DFT results

DFT (r2SCAN) gives Ti in place of Si at the Σ3 (112)[11̄0] symmetric tilt boundary of CaF2-structure CoSi₂ (area per solute atom of 1.04 nm²) (remark: not checked against measurements) a segregation energy at the most stable site, relative to a substitutional site in bulk CoSi₂ (negative = favorable segregation) of -0.70 eV.
r2SCAN+rVV10 gives Ta substituting for Si at the coincidence interface of Si-terminated CoSi₂(111) with two sheets of graphene (substituting for Si 4.6 Å from the interface plane, one solute atom per 1.10 nm², matched at 3:7 surface cells, rotated by 10.9°, graphene strained by 0.1% and 0.1%) (remark: not checked against measurements; an idealized interface, with no sites tried inside the graphene) a segregation energy from substitutional solution in the CoSi₂ bulk (negative when the solute is bound) of -0.27 eV.
DFT (r2SCAN) predicts that Ru substituting for Si at the coincidence interface of Si-terminated CoSi2(111) with Ti(0001) (substituting on the most compressed Si site, one solute atom per 0.86 nm², matched at 7:12 surface cells, rotated by 10.9°, Ti strained by -2.2% and -2.2%) (remark: not checked against measurements; an idealized interface, with no sites tried inside the Ti; the partner has distorted; the host has moments that may be an artifact; the interface was relaxed in a higher electronic state; an atom of the other material was displaced; the solute relaxes over 1 Å off that site) has a segregation energy from substitutional solution in the CoSi₂ bulk (negative when the solute is bound) of -0.37 eV.